Computed values

1. intermetallic Sc2Zr3Zn2(11-20) surface in R3m, No. 160, 9.5 Å thick layer: DFT-PBEsol vacuum work function 3.78 eV
2. Ba2SrAg in Pnma, (010) surface, 11.1 Å film: DFT (LDA) vacuum work function 2.48 eV
3. magnesium scandium nitride (MgSc2N) in P6_3/mmc, No. 194, (10-10)-oriented surface, 8.3 Å thick layer: DFT-PBEsol vacuum work function 3.13 eV
4. intermetallic Ir3Zn2Ga(010) surface in Cmmm, No. 65, 6.4 Å thick layer: DFT (LDA) vacuum work function 5.22 eV
5. intermetallic Ag3Al7, thin (110)-oriented layer, roughly 12 Å in thickness, corresponding to a {551} face of the cubic parent: hybrid DFT (HSE06) vacuum work function 4.04 eV
6. intermetallic Sc5Rh4Sn(110) surface in P4/mmm, No. 123, 4.4 Å thick layer: DFT (r2SCAN) vacuum work function 3.65 eV
7. intermetallic NbRu5(100) surface in Cmmm, No. 65, 3.8 Å thick layer: optB88-vdW vacuum work function 4.16 eV
8. intermetallic WRuCu2Al6(010) surface in Amm2, No. 38, 6.4 Å thick layer: DFT (r2SCAN) vacuum work function 4.57 eV
9. intermetallic CaIrGaAl(001) surface in C2/m, No. 12, 14.2 Å thick layer: OFR2 vacuum work function 3.90 eV
10. gadolinium palladium silicide (GdPd2Si) in Pnma, No. 62, (100)-oriented surface, 3.7 Å thick layer: HISS (remark: doubtful) vacuum work function 2.56 eV
11. Mn3FeNi2 in P4/mmm, (110) surface, 8.1 Å film: DFT (r2SCAN) (remark: doubtful) vacuum work function 4.47 eV
12. intermetallic VRh(101) surface in P4/mmm, No. 123, 6.5 Å thick layer: DFT-PBEsol vacuum work function 4.85 eV
13. Heusler TiPd2In(110) surface, 4.5 Å thick layer: MS-B86bl vacuum work function 4.15 eV
14. VCr2Pt8 in Immm, (001) surface, 5.8 Å film: r2SCAN+rVV10 vacuum work function 5.08 eV
15. intermetallic Au5Sn4(001) surface in I4/m, No. 87, 8.1 Å thick layer: hybrid DFT (HSE06) vacuum work function 4.46 eV
16. intermetallic ZrInSn2(110) surface in P4/mmm, No. 123, 8.2 Å thick layer: mBEEF vacuum work function 4.14 eV